{"compound": "Sc2TaVO8", "space_group": "I-4", "system": "+3% biaxial strain in the (001) plane, other dimensions held", "method": "GGA-PBEsol", "remark": "doubtful", "hole effective mass (harmonic mean over directions) [m₀]": 2.095}
{"compound": "MgGaAlO4", "space_group": "Imma", "system": "-1.6% uniaxial strain along [100]", "method": "GGA-PBEsol", "remark": "doubtful", "hole effective mass (harmonic mean over directions) [m₀]": 1.652}
{"compound": "Mg2GeSiN4", "space_group": "Pc", "method": "mBJ", "hole effective mass (harmonic mean over directions) [m₀]": 1.998}
{"compound": "PbSbS2Br", "space_group": "C2/m", "system": "+2% uniaxial strain along [100], other dimensions held", "method": "WC", "hole effective mass (harmonic mean over directions) [m₀]": 0.932, "E_strain [meV atom⁻¹]": 1.781, "uniaxial stress (tension positive) [GPa]": 0.995}
{"compound": "theta-aluminum(III) oxide", "space_group": "C2/m, #12", "system": "ε_biax = -1.6% in the (001) plane", "method": "GGA-PBEsol", "hole effective mass (harmonic mean over directions) [m₀]": 4.214, "E_strain [meV atom⁻¹]": 5.746, "direction-averaged in-plane stress σip (positive for tension) [GPa]": -5.915}
{"compound": "delafossite LuAgO2", "space_group": "R-3m", "method": "GGA-PBEsol", "remark": "doubtful", "hole effective mass (harmonic mean over directions) [m₀]": 0.697}
{"compound": "Mg3ZnO4", "space_group": "P3m1, #156", "system": "ε_biax = -3% in the (11-20) plane", "method": "GGA-PBEsol", "hole effective mass (harmonic mean over directions) [m₀]": 1.081, "E_strain [meV atom⁻¹]": 9.328, "direction-averaged in-plane stress σip (positive for tension) [GPa]": -3.681}
{"compound": "Hf3ZrO8", "space_group": "P-4m2, #115", "method": "GGA-PBEsol", "remark": "doubtful", "hole effective mass (harmonic mean over directions) [m₀]": 1.178}
{"compound": "La3YO6", "space_group": "Cm, #8", "method": "r²SCAN", "remark": "doubtful", "hole effective mass (harmonic mean over directions) [m₀]": 2.187}
{"compound": "BaSnZr2O6", "space_group": "Pmm2, #25", "method": "r²SCAN", "remark": "doubtful", "hole effective mass (harmonic mean over directions) [m₀]": 2.056}
{"compound": "lutetium orthotantalate", "space_group": "P-4m2, #115", "method": "GGA-PBEsol", "hole effective mass (harmonic mean over directions) [m₀]": 1.396}
{"compound": "CsRbSn2Cl6", "space_group": "P4/mmm, #123", "method": "GGA-PBEsol", "hole effective mass (harmonic mean over directions) [m₀]": 0.058}
{"compound": "CSnO4", "space_group": "P2_1, #4", "method": "GGA-PBE", "remark": "doubtful", "hole effective mass (harmonic mean over directions) [m₀]": 4.175}
{"compound": "lithium metathiogermanate", "space_group": "Cmc2_1, #36", "method": "r²SCAN", "hole effective mass (harmonic mean over directions) [m₀]": 0.722}
{"compound": "KLuS2", "space_group": "R-3m", "system": "at 1 GPa", "method": "GGA-PBEsol", "hole effective mass (harmonic mean over directions) [m₀]": 0.458}
{"compound": "Al3As2Sb", "space_group": "P3m1, #156", "method": "GGA-PBEsol", "hole effective mass (harmonic mean over directions) [m₀]": 0.270, "Voigt–Reuss–Hill shear modulus [GPa]": 33.59, "Hill Young's modulus EH [GPa]": 85.82, "elastic stiffness c11 [GPa]": 113.1, "elastic stiffness c12 [GPa]": 43.78}
{"compound": "Ca2ZrTiO6", "space_group": "Amm2, #38", "method": "GGA-PBE", "remark": "doubtful", "hole effective mass (harmonic mean over directions) [m₀]": 1.691}
{"compound": "Zr4GeO10", "space_group": "Immm", "method": "r2SCAN+D3(BJ)-ATM", "remark": "doubtful", "hole effective mass (harmonic mean over directions) [m₀]": 0.923}
{"compound": "HfZrCl4F4", "space_group": "P2", "method": "PBE+D3(BJ)", "remark": "doubtful", "hole effective mass (harmonic mean over directions) [m₀]": 2.056}
{"compound": "BAlAsSb", "space_group": "R3m", "method": "r²SCAN", "hole effective mass (harmonic mean over directions) [m₀]": 0.219}
{"compound": "PbGeO2", "space_group": "Cm, #8", "system": "lattice fixed to that of SnGeO2", "method": "r²SCAN", "hole effective mass (harmonic mean over directions) [m₀]": 1.937}
{"compound": "MgZnSe2", "space_group": "R-3m, #166", "method": "GGA-PBE", "remark": "doubtful", "hole effective mass (harmonic mean over directions) [m₀]": 0.568}
{"compound": "Pb2TiSnO6", "space_group": "I4mm", "method": "revPBE", "hole effective mass (harmonic mean over directions) [m₀]": 0.784}
{"compound": "Cu3In2AlO6", "space_group": "C2/m, #12", "system": "+1.5% [001] uniaxial strain", "method": "GGA-PBE", "remark": "doubtful", "hole effective mass (harmonic mean over directions) [m₀]": 1.429}